When [Hf(C5H7NO4)(OH)2(H2O)2] in water (distorted pentagonal bipyramidal, singlet, ligand bound by 1 amine N and 2 carboxyl O; ligand, in any protonation state: L-glutamate) is calculated with ωB97M-V/SMD//B3LYP-D4 with no outer waters, the largest Wiberg index between hafnium and any aqua ligand is 0.34.